Computed values

According to r2SCAN, against HSE06's band edges, H_i in polar orthorhombic HfO2 (space group Pca21, No. 29) has a donor level below the CBM of 2.18 eV, a deepest defect level measured from the nearest band edge of 2.18 eV, an acceptor transition level relative to the valence band maximum of 3.90 eV and an E_f(H_i⁺) at the VBM referenced to H2(g) of -1.76 eV.